Computed values

GaHf2Rh (P4/mmm) | PBEsol | density of states within about 0.2 eV of the Fermi level 0.806 states/eV per atom | mean Fermi velocity 4.091 10⁵ m/s | elastic constant C11 169.7 GPa | elastic constant C12 169.9 GPa | elastic constant C13 130.0 GPa | elastic constant C33 185.5 GPa
La2Se3 (lanthanum(III) selenide) (C2/c) | PBEsol | formation energy -1.90 eV per atom [measured: La2Se3 (cubic, I-43d): formation enthalpy -933 kJ/mol (298 K)]
Ta2IrCo5 (Amm2) | HISS | density of states within about 0.2 eV of the Fermi level 0.289 states/eV per atom
Ga7InS2Se6 (P3m1), at 1 GPa | r2SCAN+D3(BJ) (remark: without LO-TO splitting) | highest zone-center phonon frequency 334 cm⁻¹
MgAgNiAl (F-43m) | LDA | lowest optical phonon at the zone centre (negative if imaginary) 119.8 cm⁻¹
BeHSbSr (P3m1) | r2SCAN+D4 | formation energy -0.74 eV per atom
AgAs2LaZn (P3m1), same cell size and shape as LaAgZnP2 | MS2 | calculated band gap 0.24 eV
Hg3ZnS2Se2 (Cmm2) | r2SCAN (remark: doubtful: the gap is so narrow that the bands may be crossed or inverted) | calculated band gap 0.12 eV
BrCl3Sn (Pmn21), at 1.5 GPa | HSE06+D3 | lattice constant a 7.508 Å | lattice constant b 6.539 Å | lattice constant c 6.168 Å | density 3.345 g/cm³ | mean distance to the nearest neighbour 2.315 Å | shortest distance from Cl to its first shell of neighbours 2.289 Å
CaRhN (P4/mmm) | RPA@r2SCAN | formation energy -0.55 eV per atom
Cu2KNaSeTe (C2/m) | HSE06 | mean distance from Te to its 3 nearest neighbours 2.567 Å | mean distance from Se to its 3 nearest neighbours 2.419 Å
TaS (tantalum monosulfide) (P63/mmc) | PBEsol | volume 15.0 Å³ per atom
LiAlS2 (lithium aluminum disulfide) (P-4m2) | HSE06 | formation energy -1.39 eV per atom
Sr2Bi2O7 (Imma), -0.5% biaxial strain in the (010) plane | PBEsol (remark: without LO-TO splitting) | highest zone-center phonon frequency 664 cm⁻¹
Ca2MgS3 (P-3m1) | LDA | calculated band gap 2.17 eV
RbRhSe2 (R3m) | PET-MAD-S 1.6+D3(BJ) (machine-learned potential) | lowest optical phonon at the zone centre (negative if imaginary) 80.82 cm⁻¹